YAuS2 (space group R-3m) | PBEsol | lowest optical phonon at the zone centre (negative if imaginary) 62.66 cm⁻¹
lanthanum palladium silicide La2Pd2Si (space group Immm, no. 71) | HSE06 (remark: doubtful: the average over energy may be far from the value at the Fermi level itself, and can even change the other way) | density of states within about 0.2 eV of the Fermi level 0.282 states/eV per atom